Within r²SCAN, Pd6AgBi [P4/mmm] is found to have a volume of 16.3 Å³/atom.